DFT results

| crystal | symmetry | case | functional | remark | interaction energy of the pair (negative for attraction) [eV] |
|---|---|---|---|---|---|
| Bi₈Se₅Cl | R3m, #160 | intermediate pair configuration | HSE06+D3(BJ) | doubtful: it includes the strain energy of another functional's geometry | 0.434 |
| Ta₉Re₂Si₁₆ | P1, #1 | far configuration | vdW-DF2 | doubtful: it includes the strain energy of another functional's geometry | -0.286 |
| La₆Au₃Cd₂Cu₁₀Sn₉ | C2, #5 | intermediate pair configuration | PET-OMAD-S (machine-learned potential) | - | 0.017 |
| InGa₅AlSb₇ | P1, #1 | intermediate pair configuration | GGA-PBEsol | - | -0.043 |
| Pt₈ZrSn₇ | C2/m, #12 | dopants close together | CHGNet 0.3.0 (machine-learned potential) | - | 0.050 |
| Sr₄Pd₆Cu₂SnSb₇ | Cm, #8 | intermediate pair configuration | r²SCAN | doubtful: the cells may differ in a second way, such as a distortion that only some of them made, so their differences needn't come from the stated change | -0.441 |
| Hf₅CdSi₄ | Imma, #74 | far configuration | LDA | doubtful: it includes the strain energy of another functional's geometry | 0.435 |
| Ti9Fe2Au16 | I4/mmm | close pair | r²SCAN | doubtful: the cells may be in different spin or electronic states, so their differences needn't come from the stated change | -0.997 |
| RuSi7Ge8 | P-4m2 | far pair | r²SCAN | - | 0.134 |
| MnIr5Sn6 | P-62m | close pair | LDA | doubtful: it includes the strain energy of another functional's geometry | 0.359 |
| Hf₁₅Te₁₀Br₂ | Cm, #8 | dopants close together | PET-OMat-S (machine-learned potential) | - | -0.035 |
| Na₃Sr₃La₃O₂F₁₆ | P1, #1 | dopants close together | r2SCAN+D4 | - | -1.601 |
| NiSb7Te6 | Cm | far pair | r²SCAN | doubtful: it includes the strain energy of another functional's geometry | -0.400 |
| In₄Al₄S₇I | P1, #1 | intermediate pair configuration | HSE | doubtful: it includes the strain energy of another functional's geometry | 0.306 |
| Mn₆Co₆WGe₅ | Cm, #8 | dopants close together | HSE | doubtful: it includes the strain energy of another functional's geometry | -1.324 |
| PdW₁₅ | R3̄m, #166 | dopants close together | GFN1-xTB (tight binding) | doubtful: it includes the strain energy of another functional's geometry | -0.101 |